{"compound": "the gas-phase ligand exchange MoH2Cp2 + AlH3 → MoH3Cp + AlH2Cp", "method": "ωB97X-D3(BJ)", "entropy of the singlet transition state for step 1 of 2 relative to the separated reactants at 298 K and 1 bar [J/(mol K)]": -142.8, "zero-point vibrational energy (ZPVE) of the transition state relative to the separated reactants for singlet step 1 of 2 [kJ/mol]": 5.0}